carbon (space group Fd-3m, no. 227), tin-magnesium pair (Sn_C–Mg_C), charge +2, spin 1, about C3v symmetry, nucleus: Mg with 9 C at 1.82 to 2.05 Å and 1 Sn at 2.25 Å, part of the defect, 3.73 Å from the atom with the most spin; PBEsol on HSE06 geometries (remark: probably depends on the cell's size); magnesium-25 quadrupole coupling constant eQV_zz/h: 5.80 MHz; net spin within the atom's Voronoi cell: 0.030 electrons
zinc-blende indium monophosphide, phosphorus-magnesium pair (P_In–Mg_In), charge 0, C1 symmetry; RPBE at r2SCAN's lattice (remark: further local modes may be missing); average P–P bond length over 3 bonds to the defect P in a 64-site supercell with one k-point: 2.319 angstrom; Mg–P separation averaged over 3 neighbours of the defect's magnesium atom (64-site supercell, single-k-point sampling): 2.509 angstrom